First-principles data

Q: What does DFT-PBE give for B4 Os2 Ta7 [Immm]?
A: The net spin moment is 0.00 μB per atom.